First-principles data

The reaction SiH4(g) + H* → SiH3* + H2(g) (exchange with a surface group; the molecule's Si atom gives one of its own H atoms to the leaving group, and takes the surface's) at a surface Si atom on H-covered 3C-SiC(001) 2×1 surface (1.52 nm² supercell) was studied in r2SCAN+rVV10 (remark: not checked against measurements), where its adsorption energy before reaction (negative if bound) equals -0.17 eV, its ΔE_rxn from the separated reactants to the separated products equals 0.10 eV, its E(adsorbed products) − E(separated reactants), before desorption equals 0.09 eV and its E_des (product) equals 0.01 eV.

Within r2SCAN+rVV10, a free-standing (010) slab of polar orthorhombic (Pca21) ZrO2 with 6 cation layers (polar axis c, unpassivated 2×1 cell, 1 Ti replacing Zr in a 54 Å² cell, dopants at mid-thickness) (remark: not checked against measurements) is found to have an average effective coordination number of Ti of 5.4, an average Ti bond length of 1.958 Å, an average Bader charge on the titanium atoms of 2.34 e and a mean change of the bond vectors well away from the dopants of 0.13 Å.

Within RPBE ΔSCF on r2SCAN+rVV10 geometries, an F atom (bonded to C; one of 3 alike) of intact adsorbed CF3 on H_fcc/Ru(0001) at θ_H = 1 (surface coverage 0.99 nm⁻²) (remark: not checked against measurements; at best metastable, as a reacted form is lower) is found to have a F 1s BE shift (after adding the work function of the surface without adsorbates, reference: F attached to H in HF vapor) of -3.52 eV.

Within rev-vdW-DF2, the band of the antisymmetric Si-C stretch of CH3 bonded to Si (mixed with the rock of CH3 bonded to Si; 2 modes per cell) at the reacting site after the step N-H* + SiMe3(NMe2) → N-SiMe3* + HNMe2 on aminated monoclinic HfO2(001), with 3.8 bridging NH2 and 3.8 bridging OH per nm² (1.1 nm² cell) (remark: the product may have lower forms) is found to have a d_avg of the bonds involved in the stretching mode of 1.883 Å.

an interfacial Ge dangling bond (Si₂Ge back-bonds) at SiO2 on unstrained Si0.5Ge0.5(001) (1.4 Å into the Si0.5Ge0.5 from interface 1, total charge 0, reaction: Ge• + H2O → Ge-OH + H) was studied in r2SCAN meta-GGA (remark: one path at one site in one model; the released atom ends up bonded, not free; not checked against measurements), where its ΔE_rxn equals 0.72 eV.

An O atom (bonded to 2 Ga and 1 Zn; 2.96 Å from the defect) at an O vacancy holding one H (charge +1; as H on metal; the missing O was bonded to 2 Ga and 1 Zn; nearest metals Zn at 1.7 Å, Ga at 1.8 Å, Ga at 3.1 Å, Ga at 3.3 Å and Ga at 3.3 Å) in amorphous Ga-Zn oxide (Ga:Zn = 2:1) was studied in LAK on r2SCAN geometries (remark: such values missed their lab check; a learned potential made the glass), where its electric quadrupole coupling constant C_Q of the O-17 nucleus equals 5.08 MHz.

The Ge-C pair (Ge(Al)–C(O)) in α-Al2O3 [R-3c, #167] (charge 0, spin 1/2, about C1 symmetry, nucleus: Al with 5 O at 1.85 to 2.03 Å and 1 C at 2.00 Å, 2.0 Å from the atom with the most spin) was studied in DD-PBE0 on HSE06 geometries (remark: the isotropic part lacks core polarization), where its isotropic hyperfine parameter a for ²⁷Al equals 27.3 MHz and its ²⁷Al anisotropic hyperfine constant b (A∥ = a + 2b) equals 4.88 MHz.

Within r2SCAN on r2SCAN+rVV10 geometries, the reaction Si-N + H2 → Si-H + H-N of one molecule with one Si-N bond in amorphous hydrogenated silicon carbonitride (a-SiCN:H) containing 21 at.% hydrogen (Si46N32C26H28 model) (lowest located in a site search for this bond type) (remark: the same calculation in r2SCAN+rVV10 missed its lab check on reaction energies; the glass is a bond-switching model; this glass's gap and easiest reactions may be those of defects) is found to have a reaction energy relative to the gas-phase molecule and the pristine glass (negative = exothermic) of -0.78 eV.

Ga on Ge's site in rutile GeO2 [P42/mnm] (net spin 1 μB at charge 0 and 0 μB at charge -1) was studied in DD-r2SCAN (remark: the carrier changes its orbital on the way; from an extrapolated curve; such barriers missed their lab check, and real ones can be far lower), where its Marcus barrier height for electron trapping at the defect with charge 0 equals 1.26 eV, its height of the crossing point above the initial-state minimum in the configuration coordinate diagram, hole capture at q = -1 equals 0.04 eV and its Marcus barrier for hole capture in charge state -1 equals 0.04 eV.

A Zn atom (bonded to 4 O at 1.89 to 2.03 Å) in a-InGaZnO (In:Ga:Zn = 2:1:3) (defect-free, melt-quenched sample 5) was studied in LAK on r2SCAN geometries (remark: such values missed their lab check; a learned potential made the glass), where its C_Q(⁶⁷Zn) equals -24.5 MHz.

gaseous NbF4(OiPr) (name: tetrafluoro(isopropoxo)niobium) was studied in G0W0@ωB97X-D3(BJ)//ωB97X-D3(BJ) (remark: not checked against measurements), where its vertical ionization energy from occupied level 13 (counted from the HOMO, degenerate levels as one) equals 16.3 eV, its vertical ionization energy from occupied level 14 (counted from the HOMO, degenerate levels as one) equals 16.6 eV, its vertical ionization energy from occupied level 15 (counted from the HOMO, degenerate levels as one) equals 16.7 eV, its vertical ionization energy from occupied level 16 (counted from the HOMO, degenerate levels as one) equals 16.8 eV, its vertical ionization energy from occupied level 17 (counted from the HOMO, degenerate levels as one) equals 17.1 eV and its vertical ionization energy from occupied level 18 (counted from the HOMO, degenerate levels as one) equals 17.7 eV.

The Sc-F pair (Sc(Hf)–F(O)) in ordered Hf0.5Zr0.5O2 [Pc, #7] (polar orthorhombic phase, Hf and Zr in alternate (001) planes, charge -1, spin 1/2, on the O site with 2 Hf and 1 Zr at a mean 2.11 Å, about C1 symmetry, nucleus: Hf with 7 O at 2.06 to 2.32 Å, 3.26 Å from the atom with the most spin) was studied in HSE06 hybrid DFT (remark: hardly checked against measurements for such a metal; the isotropic part lacks core polarization), where its isotropic hyperfine coupling constant of ¹⁷⁷Hf equals -11.8 MHz and its ¹⁷⁷Hf anisotropic hyperfine parameter b (A∥ = a + 2b) equals 2.19 MHz.

The Hf-Al pair (Hf(Si)–Al(Si)) in β-Si3N4 (charge 0, spin 1/2, about Cs symmetry, nucleus: N with 1 Si at 1.72 Å, 1 Al at 1.86 Å and 1 Hf at 2.02 Å, with the most spin) was studied in r2SCAN on HSE06 geometries, where its C_Q(¹⁴N) equals 4.48 MHz and its N↑ − N↓ in the atom's Voronoi cell equals 0.622 electrons.

The reaction S-H* + SiH3(NiPr2) → S-SiH3* + HNiPr2 (first ligand exchange) on zinc-blende ZnS(110) at full H2S coverage (one per top Zn), one third dissociatively adsorbed as SH and H (1.22 nm² supercell) was studied in HSE06-D3(BJ)//r2SCAN+rVV10 (remark: not checked against measurements; the reference surface relaxed to a lower form), where its adsorption energy before reaction (negative if bound) equals -0.54 eV, its ΔE_rxn from the separated reactants to the separated products equals 0.38 eV, its E_rxn at the most stable site found (separated products vs. separated reactants) equals -0.50 eV, its E(adsorbed products) − E(separated reactants), before desorption equals -0.85 eV and its E_des (product) equals 1.22 eV.

Within ωB97M-V/SMD//B3LYP-D4, the oxidation of the Si-Si bond in the silicon cluster model Si(SiH3)2F-SiH3 by H2SO5 in aqueous solution (multi-step oxidation pathway, 3 extra explicit waters, 1 mol L⁻¹ pre-associated etchant) (remark: this method missed its lab check; the change with temperature is unreliable) is found to have a Δ‡G at 80 °C (greatest increase from the reactants or any preceding local minimum) of 113.8 kJ mol⁻¹, a per-bond log10 TST rate (rate in s⁻¹) for 1 M preassociated etchant at T = 80 °C of -4.0, a Δ‡G at 130 °C (greatest increase from the reactants or any preceding local minimum) of 123.5 kJ mol⁻¹ and a per-bond log10 TST rate (rate in s⁻¹) for 1 M preassociated etchant at T = 130 °C of -3.1.

Within transition-state theory on HSE06-D3(BJ)//r2SCAN+rVV10 with a ωB97M-V cluster correction, the etch step (*O)3Si(OSi(CH3)3) + HF(g) + HF(g) → (*O)2SiF(OSi(CH3)3) + *OH + HF(g) (HF breaking the Si-O back bond, with a second HF as the proton's relay) on trimethylsilylated amorphous SiO2 (2.1 OSi(CH3)3 nm⁻², 2.1 OH nm⁻²) (four-coordinate Si site, Si-O = 1.60/1.60/1.66/1.66 Å in the initial state, 1.66 Å bond dissociates, 1.45 nm² periodic cell) (remark: r2SCAN+rVV10 missed its lab check on barriers; one patch of a glass that a learned potential made; one site of one small amorphous model; the reference surface relaxed to a lower form) is found to have a base-10 logarithm of the first-order rate constant in s⁻¹ for reaction of the adsorbed reactant at 25 °C of -4.5, a base-10 logarithm of the first-order rate constant in s⁻¹ for reaction of the adsorbed reactant at 250 °C of 2.1 and a base-10 logarithm of the first-order rate constant in s⁻¹ for reaction of the adsorbed reactant at 600 °C of 5.6.